Calculated properties

Q: What does r2SCAN give for ordered NaTa0.5Nb0.5Se2 [P-6m2]?
A: The energy separation between the two highest valence bands is 0.59 eV.

Q: What does r2SCAN give for La8AgGa2 [C2/m]?
A: The average La Bader charge is 0.66 e, the average Ag Bader charge is -1.75 e and the average Ga Bader charge is -1.78 e.

In experiments on Al2Ca (Fd-3m), the bulk modulus is 47 GPa.
Task: estimate the r2SCAN result for C15 Al2Ca [Fd-3m].
Answer: bulk modulus B 61 GPa

Task: estimate the r2SCAN+rVV10 result for tantalum disulfide (TaS2) [R-3m].
Answer: Re(ε) at 633 nm -1.2 and imaginary part of the dielectric function at 633 nm 8.0